Simulation summary

## Al7CoCu2Ni3Pt in Amm2
vdW-DF2 results
remark: doubtful: it includes the strain energy of another functional's geometry
ΔE_mix vs. Amm2 Co2Ni3Cu2Al7 and Amm2 Pt2Ni3Cu2Al7: 3.698 meV per atom